Simulation summary

| formula | space group | system | theory | result |
|---|---|---|---|---|
| In6P5As | C222 | -0.8% biaxial strain in the (001) plane | PBE | distance from indium to the furthest atom in its first coordination sphere 2.644 Å; strain along the (001) plane normal 0.844 % |
| InSc6N7 | Immm, no. 71 | -3% [010] uniaxial strain | PBE | distance from indium to the furthest atom in its first coordination sphere 2.371 Å; avg. transverse strain εT 0.791 % |